DFT results

Sn6Sb60Te29Se5 glass (at.%)
functional: r2SCAN with HSE06's shift
remark: a learned potential made the glass
real part of the refractive index at 1550 nm: 5.877

Ge15Se27S58 glass (at.%)
functional: r2SCAN with HSE06's shift
remark: a learned potential made the glass
real part of the refractive index at 1550 nm: 2.208